Calculations on a Ga atom (neighbours O at 1.84, 1.87, 1.87 and 1.92 Å; nearest metal In at 3.17 Å; 2.46 Å from the defect) at interstitial H (charge +1; as a hydroxyl; nearest metals Zn at 2.4 Å, Ga at 2.5 Å, Zn at 2.5 Å, In at 2.9 Å and In at 3.1 Å) in amorphous mixed oxide of indium, gallium and zinc in the atomic proportions 3:2:1 with LAK ΔSCF on r2SCAN geometries (remark: not checked against measurements; a learned potential made the glass; without the cell's charged background, about 0.2 eV higher per unit of positive charge) yield a core-level Ga 2p binding-energy shift (relative to its element's mean in the defect-free film) of 0.07 eV.
With DD-PBE0 on HSE06 geometries, we obtain for a substitutional Sn impurity at the Hf site neighboring a Cu interstitial defect in monoclinic HfO<sub>2</sub> in P2<sub>1</sub>/c (charge 0, spin 1/2, about C1 symmetry, nucleus: Cu with 3 O at 1.97 to 2.03 Å, 1 Sn at 2.45 Å and 2 Hf at 2.75 Å, part of the defect, 2.45 Å from the atom with the most spin) (remark: transition-metal guests' couplings missed their lab check; this charge is never the stable one; much of the isotropic part may be the PAW potential's error; the orbital term is left out, and may be large) an isotropic ⁶³Cu hyperfine coupling a of 245 MHz.
With binary-encounter-Bethe (BEB) theory on G0W0 levels//ωB97X-D3(BJ), we obtain for gaseous HfCp(OH)3 (name: (cyclopentadienyl)trihydroxohafnium) (remark: not checked against measurements) a total electron-impact ionization cross section at 70 eV of 22.5 Å², a total electron-impact ionization cross section at 100 eV of 22.2 Å², a total electron-impact ionization cross section at 200 eV of 18.1 Å², a total electron-impact ionization cross section at 500 eV of 10.8 Å² and a total electron-impact ionization cross section at 1000 eV of 6.62 Å².
Calculations on a single Zn adatom on Ru(0001), with a full layer of H in fcc hollows with rev-vdW-DF2 (remark: the same calculation in r2SCAN+rVV10 missed its lab check on metal adatoms) yield an adsorption energy from the free atom (negative if bound) of -0.316 eV.
Calculations on a substitutional Y impurity at the Al site neighboring a substitutional Zn impurity at the Al site in α-Al<sub>2</sub>O<sub>3</sub> in R-3c (charge +1, spin 1, about C1 symmetry, nucleus: O with 4 Al at 1.88 to 2.04 Å, 2.45 Å from the atom with the most spin) with HSE yield a net p spin on the atom (in its PAW sphere) of 0.131 electrons.
Calculations on an ordered monolayer of the amine C8H19N (R-NH2 → RNH2*, R = octyl) on pristine Ir(111) (4.49 molecules per nm², 2 per cell) with rev-vdW-DF2 yield a number of gauche bonds in the tails of 0 per cell, a mean number of bonds to the surface of 1 per molecule and a mean bond length from the molecule's N to the surface's Ir of 2.20 Å.
With RPBE//rev-vdW-DF2, we obtain for Mo(CH<sub>2</sub>CHCHCH<sub>2</sub>)<sub>3</sub> on Mo(110) (remark: the same calculation in rev-vdW-DF2 missed its lab check on binding energies; some starts fell apart, so it may be short-lived) a harmonic free energy of adsorption at 10 Pa (200 °C) of -2.32 eV, a harmonic free energy of adsorption at 10 Pa (300 °C) of -2.00 eV and a harmonic free energy of adsorption at 10 Pa (400 °C) of -1.68 eV.
Calculations on an O atom (bonded to 1 In and 2 Zn; 3.62 Å from the defect) at an O vacancy holding one H (charge -1; as H on metal; the missing O was bonded to 4 Zn; nearest metals Zn at 1.7 Å, Zn at 1.8 Å, Zn at 1.9 Å, Zn at 2.1 Å and Zn at 3.2 Å) in amorphous indium zinc oxide with an atomic In:Zn ratio of 1:5 with HSE06 on r2SCAN geometries (remark: such values missed their lab check; a learned potential made the glass; it may ionize in a larger cell; metals trap two of the electrons, and in HSE06 such forms are almost never as stable as charge +1) yield a quadrupole coupling C_Q of ¹⁷O of -4.30 MHz.
With TASK, we obtain for H interstitial close to the Si(001)/Si<sub>4</sub>O<sub>5</sub>N<sub>2</sub> interface (4.3 Å into the amorphous Si4O5N2 from interface 1, bonded to 1 N at charge +1, bonded to 1 Si at charge -1) (remark: one site in one model; one charge is only metastable; its depth differs with its charge; the same calculation in HSE06 missed its lab check) a transition level above valence band of Si (+1/0) of 1.27 eV.
With ωB97M-V/SMD//B3LYP-D4, we obtain for the aqueous cleavage of the Ge-Ge bond of GeH2(OH)-GeH3 (a cluster model of germanium) by NH2O⁻ (3 further explicit waters, etchant at 1 mol/L, associative path) (remark: this method missed its lab check; no saddle was found, so a constrained structure stands in for it) a Gibbs energy of the first transition state relative to the separated reactants (Ge-O forms, 25 °C) of 27.6 kJ/mol.
With DD-PBE0 on HSE06 geometries, we obtain for a substitutional Ag impurity at the In site in c-In<sub>2</sub>O<sub>3</sub> (charge +1, spin 1/2, on the In site with 6 O at a mean 2.18 Å, about Ci symmetry, nucleus: In with 6 O at 2.13 to 2.22 Å, 3.87 Å from the atom with the most spin, mean of 2 alike) (remark: the isotropic part lacks core polarization) an isotropic ¹¹⁵In hyperfine coupling a of -54.2 MHz and an axial ¹¹⁵In hyperfine coupling b (A∥ = a + 2b) of 2.20 MHz.
Calculations on SiCl<sub>2</sub>CH<sub>2</sub>CHCH<sub>2</sub>(ads) → CH<sub>2</sub>CHCH<sub>2</sub>(ads) + SiCl<sub>2</sub>(ads) on NiSi(010) (Ni–Si termination, axis order b < a < c) with rev-vdW-DF2 (remark: not checked against measurements) yield a reaction energy (each species adsorbed separately) of 0.14 eV.
Calculations on CO group replacing one Se atom in a suspended 1T-PtSe<sub>2</sub> monolayer with r2SCAN+rVV10 (remark: an unsure charge correction; such values missed their lab check) yield a transition level above valence band (+2/+1) of -0.71 eV, a transition level below conduction band (+2/+1) of 2.28 eV and a transition level relative to the vacuum level (+2/+1) of -6.66 eV.
With r2SCAN+rVV10, we obtain for the reaction Si-N + CH3OH → Si-OCH3 + H-N of one molecule with one Si-N bond in amorphous SiBCN (hydrogen content 8 at.%, cell composition Si<sub>28</sub>B<sub>24</sub>N<sub>54</sub>C<sub>8</sub>H<sub>10</sub>) (at one 1.78 Å bond picked as typical, with the attacked Si bonded to 4 N, and the leaving N to 3 Si at angles of 111° and 122° to the bond) (remark: this method missed its lab check on reaction energies; the glass is a bond-switching model; this glass's gap and easiest reactions may be those of defects) a reaction energy (from the free gas and the empty glass, negative if favourable) of 0.44 eV.
With r²SCAN, we obtain for Mg diffusion along the coincidence interface of Cu(111) with N-terminated wurtzite AlN(000-1) (matched at 13:9 surface cells, rotated by 13.9°, AlN strained by -2.2% and -2.2%) (remark: this method missed its lab check; an idealized interface; the cell's two interfaces act on each other across the thin layer) an activation energy including any defect formation (along [-101]) of 1.30 eV, an activation energy including any defect formation (along [1-21]) of 1.30 eV, an activation energy in the easiest direction minus the bulk's of -0.48 eV and an activation energy in the easiest direction minus the bulk's, plus the segregation energy of -2.39 eV.
Calculations on a Ga atom (bonded to 4 O; 3.81 Å from the defect) at an O vacancy holding one H (charge +1; as H on metal; the missing O was bonded to 2 Ga and 1 Zn; nearest metals Ga at 2.1 Å, Zn at 2.4 Å, Ga at 2.5 Å, Ga at 2.6 Å and Zn at 3.2 Å) in amorphous gallium zinc oxide with an atomic Ga:Zn ratio of 2:1 with HSE06 on r2SCAN geometries (remark: such values missed their lab check; a learned potential made the glass) yield a quadrupole coupling C_Q of ⁷¹Ga of 29.4 MHz.